Li7Mg (P-6m2), +1.6% biaxial strain in the (0001) plane / r²SCAN (remark: doubtful: the k-mesh, or the interpolation on it, may be too coarse) / energy relative to the unstrained cell 1.321 meV/atom / mean in-plane stress, positive in tension 0.510 GPa
ZrNCl, two-dimensional crystal, +1.5% uniaxial strain in its plane, at right angles to a shortest lattice vector / LDA / energy relative to the unstrained cell 1.729 meV/atom / uniaxial stress, positive in tension 2.003 N/m
wurtzite MgTe, -1.5% biaxial strain in the (0001) plane / MACE-MPA-0+D3(BJ) (machine-learned potential) / energy relative to the unstrained cell 3.479 meV/atom / mean in-plane stress, positive in tension -1.155 GPa
Ga4PAs3 (Amm2), +1.5% biaxial strain in the (001) plane / PET-OMat-S (machine-learned potential) / energy relative to the unstrained cell 3.355 meV/atom / mean in-plane stress, positive in tension 1.520 GPa
Ba<sub>2</sub>PbGeF<sub>12</sub> (C2/m, #12), -1.5% uniaxial strain along [010] / PET-MAD-S 1.6 (machine-learned potential) / energy relative to the unstrained cell 0.618 meV/atom / uniaxial stress, positive in tension -0.903 GPa
B<sub>2</sub>NAs (P-4m2, #115), +1% biaxial strain in the (110) plane / r²SCAN / energy relative to the unstrained cell 2.678 meV/atom / mean in-plane stress, positive in tension 4.667 GPa
TaMo2ReS8 (Pmm2), -1.5% biaxial strain in the (010) plane, other dimensions held / PET-OMAD-S+D3(BJ) (machine-learned potential) / energy relative to the unstrained cell 7.344 meV/atom / mean in-plane stress, positive in tension -4.860 GPa
Ga<sub>2</sub>PAs (P-4m2, #115), +1.5% shear strain between [110] and [001] / GFN1-xTB (tight binding) / energy relative to the unstrained cell 0.673 meV/atom / shear stress 0.634 GPa
monoclinic Cu<sub>2</sub>GeS<sub>3</sub>, +2% biaxial strain in the (001) plane / PBEsol / energy relative to the unstrained cell 7.044 meV/atom / mean in-plane stress, positive in tension 3.167 GPa
α-GeSe (Pnma), +2% biaxial strain in the (100) plane, other dimensions held / LDA / energy relative to the unstrained cell 6.083 meV/atom / mean in-plane stress, positive in tension 2.205 GPa
Sr<sub>2</sub>ZrTiO<sub>6</sub> (I4/m, #87), -1.5% biaxial strain in the (110) plane / PBE / energy relative to the unstrained cell 6.800 meV/atom / mean in-plane stress, positive in tension -5.558 GPa
phenacite-type Ge<sub>3</sub>N<sub>4</sub>, +2% biaxial strain in the (0001) plane / r2SCAN+D3(BJ) / energy relative to the unstrained cell 13.27 meV/atom / mean in-plane stress, positive in tension 8.486 GPa